Calculations on Br migration by the interstitial mechanism in CoSi (P213) (on the way Br takes a site of Co and pushes that atom out) with r2SCAN+rVV10 + harmonic transition-state theory on rescaled r2SCAN geometries and vibrations (remark: not checked against measurements; the small cell strains the interstitial, raising its energy; the small cell strains the saddle, raising its energy; one saddle of the network is mostly a move of host atoms, with an assumed prefactor; an unconverged hop may be higher; most of the impurity would be trapped at vacancies, so a measured diffusivity would be lower) yield a log10 of the diffusivity in m²/s (100 °C) of -20.9, a log10 of the diffusivity in m²/s (400 °C) of -14.9, a log10 of the diffusivity in m²/s (800 °C) of -12.1, an activation energy of diffusion (Arrhenius slope at 400 °C) of 0.99 eV and a log10 of the diffusion prefactor D0 in m²/s (400 °C) of -7.5.
Calculations on Hᵢ diffusion in Ta (tantalum) (P4₂/mnm) (slowest diffusion direction, almost isotropic, tunneling neglected) with RPBE + harmonic transition-state theory on rescaled r2SCAN geometries and vibrations (remark: the same calculation in r2SCAN missed its lab check on activation energies) yield a log10 of the diffusivity in m²/s (100 °C) of -12.5, a log10 of the diffusivity in m²/s (400 °C) of -9.6, a log10 of the diffusivity in m²/s (800 °C) of -8.4, an activation energy of diffusion (Arrhenius slope at 400 °C) of 0.46 eV and a log10 of the diffusion prefactor D0 in m²/s (400 °C) of -6.2.
With r2SCAN+rVV10 + harmonic transition-state theory on rescaled r2SCAN geometries and vibrations, we obtain for Fᵢ diffusion in NiSi₂ (nickel disilicide) (Fm3̄m) (remark: not checked against measurements; most of the impurity would be trapped at vacancies, so a measured diffusivity would be lower) a log10 of the diffusivity in m²/s (100 °C) of -19.8, a log10 of the diffusivity in m²/s (400 °C) of -13.8, a log10 of the diffusivity in m²/s (800 °C) of -10.9, an activation energy of diffusion (Arrhenius slope at 400 °C) of 1.01 eV and a log10 of the diffusion prefactor D0 in m²/s (400 °C) of -6.2.
Calculations on an extra F atom in amorphous Ti35Al15N50 (mean over cells, no tunneling) with PBEsol + harmonic transition-state theory on rescaled r2SCAN geometries and vibrations (remark: not checked against measurements; the glass itself settled at a saddle, which makes this unsure; a cell of the glass isn't fully settled; the settled glass's own saddles weren't calculated, which makes the barrier unsure; a most stable site has a host atom moved to another place, and a lower one may have been missed; for H in metallic glasses such barriers are mostly above the measured ones; a learned potential made the glass; may be off by several orders of magnitude) yield a log10 of the diffusivity in m²/s (25 °C) of -53.4, a log10 of the diffusivity in m²/s (100 °C) of -44.0 and a log10 of the diffusivity in m²/s (400 °C) of -27.4.
Calculations on Nᵢ diffusion in TaSi₂ (tantalum disilicide) (P6₂22) (highest-D direction, (001) in-plane) with r2SCAN + harmonic transition-state theory (remark: not checked against measurements; a lower path may have been missed) yield a log10 of the diffusivity in m²/s (100 °C) of -19.5, a log10 of the diffusivity in m²/s (400 °C) of -13.6, a log10 of the diffusivity in m²/s (800 °C) of -10.9, an activation energy of diffusion (Arrhenius slope at 400 °C) of 0.98 eV and a log10 of the diffusion prefactor D0 in m²/s (400 °C) of -6.3.
With RPBE + harmonic transition-state theory on rescaled r2SCAN geometries and vibrations, we obtain for Sᵢ diffusion in Ni₂Si (dinickel silicide) (Pnma) (slowest direction, parallel to [001]) (remark: not checked against measurements; the small cell strains the interstitial, raising its energy; the small cell strains the saddle, raising its energy; an unconverged hop may be higher; most of the impurity would be trapped at vacancies, so a measured diffusivity would be lower) a log10 of the diffusivity in m²/s (100 °C) of -13.1, a log10 of the diffusivity in m²/s (400 °C) of -10.4, a log10 of the diffusivity in m²/s (800 °C) of -9.2, an activation energy of diffusion (Arrhenius slope at 400 °C) of 0.44 eV and a log10 of the diffusion prefactor D0 in m²/s (400 °C) of -7.1.
With r2SCAN+rVV10 + harmonic transition-state theory on rescaled r2SCAN geometries and vibrations, we obtain for Clᵢ diffusion in Ni₂Al₃ (P3̄m1) (highest-D direction, (001) in-plane) (remark: not checked against measurements; the lowest interstitial has a host atom off its site, which may take a high barrier to reach; in the undisturbed crystal it would dissolve less, bind to vacancies much more strongly and perhaps move faster; the barrier for three-dimensional diffusion is at rougher settings; one hop wasn't confirmed by a DFT saddle, so a barrier may be higher; reaching this path from the most stable site may cost more) a log10 of the diffusivity in m²/s (100 °C) of -22.0, a log10 of the diffusivity in m²/s (400 °C) of -15.3, a log10 of the diffusivity in m²/s (800 °C) of -12.3, an activation energy of diffusion (Arrhenius slope at 400 °C) of 1.10 eV and a log10 of the diffusion prefactor D0 in m²/s (400 °C) of -7.1.
Calculations on Arᵢ diffusion in AuAl₂ (purple plague) (Fm3̄m) (via a kick-out step in which Ar replaces a lattice Al atom) with r2SCAN + harmonic transition-state theory (remark: not checked against measurements; one saddle of the network is mostly a move of host atoms, with an assumed prefactor; most of the impurity would be trapped at vacancies, so a measured diffusivity would be lower) yield a log10 of the diffusivity in m²/s (100 °C) of -10.7, a log10 of the diffusivity in m²/s (400 °C) of -8.5, a log10 of the diffusivity in m²/s (800 °C) of -7.5, an activation energy of diffusion (Arrhenius slope at 400 °C) of 0.35 eV and a log10 of the diffusion prefactor D0 in m²/s (400 °C) of -5.9.